Calculated properties

[PBEsol on r²SCAN geometries] amorphous ZrO₂ layer contacted on both sides by Pt(111), model's 4 Zr atoms bonded to five O and one Pt in the amorphous ZrO2 in a stack (remark: atoms' shifts narrowly missed their lab check; one small model of the interface; the shift's zero is unsure by a few tenths of an eV): average initial-state Zr 3d chemical shift referenced to the mean peak position in amorphous ZrO₂ between 3 and 5.5 Å from the metal = 0.09 eV, minimum initial-state ΔE_B(Zr 3d) relative to the mean E_B at 3–5.5 Å from the metal in amorphous ZrO₂ = -0.15 eV, upper end of the range of initial-state Zr 3d XPS shifts relative to the mean line 3 to 5.5 Å away from the metal in amorphous ZrO₂ = 0.32 eV